{"compound": "Li4TeO5(1-13)", "space_group": "No. 2", "system": "outermost layer Li4TeO5, subsurface Li4TeO5, from the bulk band edges", "method": "DFT-HSE06", "ionization energy [eV]": 7.45}
{"compound": "Sr2Ta2O7(110)", "space_group": "No. 63", "system": "outermost layer SrO, subsurface O, from the bulk band edges", "method": "DFT-r2SCAN", "ionization energy [eV]": 5.48}
{"compound": "double perovskite Ba2YSbO6(110)", "system": "outermost layer 2 O, subsurface Ba2YSbO2, from the bulk band edges", "method": "DFT-HSE06", "ionization energy [eV]": 6.73}
{"compound": "Na2CuF4(010)", "space_group": "No. 14", "system": "outermost layer F, subsurface Na, from the bulk band edges", "method": "DFT-r2SCAN", "ionization energy [eV]": 5.37}
{"compound": "Ba3P4(100)", "space_group": "No. 43", "system": "outermost layer P, subsurface P and Ba, from the bulk band edges", "method": "r2SCAN+rVV10", "ionization energy [eV]": 2.95}
{"compound": "AuRhS2", "space_group": "R-3m", "system": "(01-12) surface, ending in S over AuRh, from the bulk band edges", "method": "DFT-HSE06", "ionization energy [eV]": 6.23}
{"compound": "double perovskite Nd2CoMnO6(111)", "system": "outermost layer O, subsurface 3 O, from the bulk band edges", "method": "r2SCAN+U", "remark": "4f levels left out", "ionization energy [eV]": 6.02}
{"compound": "Cd2TeSe(110)", "space_group": "No. 122", "system": "outermost layer Cd, subsurface TeSe, from the bulk band edges", "method": "r2SCAN+rVV10", "ionization energy [eV]": 5.71}
{"compound": "Cs3NaPt2(CN)8·3H2O(11-1)", "space_group": "No. 15", "system": "outermost layer N, subsurface C, NH, Cs (out of CsC), C, H, Pt (out of PtN), a half layer of C2O2, N (out of PtN), C (out of CsC), Cs, N and H, from the bulk band edges", "method": "DFT-HSE06", "ionization energy [eV]": 6.50}
{"compound": "SrZrO3(001)", "space_group": "No. 63", "system": "outermost layer O, subsurface Zr2O2, from the bulk band edges", "method": "DFT-r2SCAN", "ionization energy [eV]": 5.82}
{"compound": "FeAsS(001)", "space_group": "No. 14", "system": "outermost layer As, subsurface S, from the bulk band edges", "method": "DFT-r2SCAN", "ionization energy [eV]": 5.26}
{"compound": "Cd4Te3S", "space_group": "Pmn21", "system": "(100) surface, ending in Cd over 2 Te, from the bulk band edges", "method": "r2SCAN+rVV10", "ionization energy [eV]": 5.60}
{"compound": "half-Heusler ScNiBi(100)", "system": "outermost layer ScBi, subsurface Ni, from the bulk band edges", "method": "DFT-r2SCAN", "ionization energy [eV]": 3.58}
{"compound": "Ba3Sr3As2P4(11-20)", "space_group": "No. 189", "system": "outermost layer a half layer of Sr, subsurface 2 Sr, from the bulk band edges", "method": "r2SCAN+rVV10", "ionization energy [eV]": 2.38}
{"compound": "epsilon-In2S3(01-12)", "system": "outermost layer S, subsurface In, from the bulk band edges", "method": "DFT-r2SCAN", "ionization energy [eV]": 6.42}
{"compound": "Ca5P8", "space_group": "C2/m", "system": "(010) surface, ending in Ca over Ca and 2 P, from the bulk band edges", "method": "DFT-HSE06", "ionization energy [eV]": 3.92}
{"compound": "Zn3Mn3O8(001)", "space_group": "No. 12", "system": "outermost layer Mn, subsurface Zn, from the bulk band edges", "method": "DFT-r2SCAN", "ionization energy [eV]": 2.48}
{"compound": "BaMo2O2(P2O7)2(10-2)", "space_group": "No. 14", "system": "outermost layer O (out of 3 O), subsurface 2 O (out of 3 O) and P, from the bulk band edges", "method": "r2SCAN+U", "ionization energy [eV]": 8.76}
{"compound": "Ba2ZnS3(100)", "space_group": "No. 62", "system": "outermost layer a half layer of Ba, subsurface S, from the bulk band edges", "method": "r2SCAN+rVV10", "ionization energy [eV]": 4.71}
{"compound": "Ba3SnP3(100)", "space_group": "No. 14", "system": "outermost layer Ba, subsurface SnP, from the bulk band edges", "method": "r2SCAN+rVV10", "ionization energy [eV]": 3.10}
{"compound": "Ba2SrO3(103)", "space_group": "No. 70", "system": "outermost layer Ba2SrO3, subsurface Ba2SrO3, from the bulk band edges", "method": "DFT-HSE06", "ionization energy [eV]": 4.09}
{"compound": "CrAsS4(31-3)", "space_group": "No. 12", "system": "outermost layer S (out of CrAsS4), subsurface CrAsS3 (out of CrAsS4) and CrAsS4, from the bulk band edges", "method": "DFT-HSE06", "ionization energy [eV]": 6.20}
{"compound": "Na3Ca2BiO6(103)", "space_group": "No. 70", "system": "outermost layer O, subsurface Na3Ca2BiO4, from the bulk band edges", "method": "DFT-r2SCAN", "ionization energy [eV]": 5.23}
{"compound": "NaCdVO4(010)", "space_group": "No. 63", "system": "outermost layer 2 O, subsurface Na, from the bulk band edges", "method": "DFT-HSE06", "ionization energy [eV]": 8.18}